Calculated properties

[r²SCAN] MgZn3Al2 (C2/c): 46 component of the elastic stiffness tensor in Voigt notation = -12.2 GPa
[r²SCAN] tetragonal Mn4CrV5 (P4/mmm, #123): 11 component of the elastic stiffness tensor in Voigt notation = 227 GPa, 12 component of the elastic stiffness tensor in Voigt notation = 28.7 GPa, 13 component of the elastic stiffness tensor in Voigt notation = 24.9 GPa, 33 component of the elastic stiffness tensor in Voigt notation = 271 GPa, 44 component of the elastic stiffness tensor in Voigt notation = 72.6 GPa, 66 component of the elastic stiffness tensor in Voigt notation = 75.6 GPa
[r2SCAN+rVV10] C12H19NOZn (P-1): 11 component of the elastic stiffness tensor in Voigt notation = 15.2 GPa, 12 component of the elastic stiffness tensor in Voigt notation = 8.4 GPa, 13 component of the elastic stiffness tensor in Voigt notation = 11.5 GPa, 22 component of the elastic stiffness tensor in Voigt notation = 21.1 GPa, 23 component of the elastic stiffness tensor in Voigt notation = 5.9 GPa, 33 component of the elastic stiffness tensor in Voigt notation = 22.6 GPa
[r2SCAN+rVV10] monoclinic Ba4TeSeS2 (P2/m, #10): 11 component of the elastic stiffness tensor in Voigt notation = 69.6 GPa, 12 component of the elastic stiffness tensor in Voigt notation = 22.5 GPa, 13 component of the elastic stiffness tensor in Voigt notation = 30.1 GPa, 22 component of the elastic stiffness tensor in Voigt notation = 70.0 GPa, 23 component of the elastic stiffness tensor in Voigt notation = 30.1 GPa, 33 component of the elastic stiffness tensor in Voigt notation = 61.7 GPa
[r²SCAN] orthorhombic AgMg5Ca6 (Cmmm, #65): 44 component of the elastic stiffness tensor in Voigt notation = 25.1 GPa, 55 component of the elastic stiffness tensor in Voigt notation = 25.3 GPa, 66 component of the elastic stiffness tensor in Voigt notation = 5.7 GPa
[r²SCAN] tetragonal AuPt4Pd (P4/mmm, #123): 11 component of the elastic stiffness tensor in Voigt notation = 331 GPa, 12 component of the elastic stiffness tensor in Voigt notation = 172 GPa, 13 component of the elastic stiffness tensor in Voigt notation = 201 GPa, 33 component of the elastic stiffness tensor in Voigt notation = 265 GPa, 44 component of the elastic stiffness tensor in Voigt notation = 55.3 GPa, 66 component of the elastic stiffness tensor in Voigt notation = 32.1 GPa
[r²SCAN] monoclinic Al3Cr4Ti2C3 (C2/c, #15): 11 component of the elastic stiffness tensor in Voigt notation = 333 GPa, 12 component of the elastic stiffness tensor in Voigt notation = 64.9 GPa, 13 component of the elastic stiffness tensor in Voigt notation = 84.8 GPa, 22 component of the elastic stiffness tensor in Voigt notation = 335 GPa, 23 component of the elastic stiffness tensor in Voigt notation = 86.5 GPa, 33 component of the elastic stiffness tensor in Voigt notation = 273 GPa
[r²SCAN] monoclinic Sc4SeS4 (C2/m, #12): 11 component of the elastic stiffness tensor in Voigt notation = 117 GPa, 12 component of the elastic stiffness tensor in Voigt notation = 49.1 GPa, 13 component of the elastic stiffness tensor in Voigt notation = 40.8 GPa, 22 component of the elastic stiffness tensor in Voigt notation = 152 GPa, 23 component of the elastic stiffness tensor in Voigt notation = 31.2 GPa, 33 component of the elastic stiffness tensor in Voigt notation = 154 GPa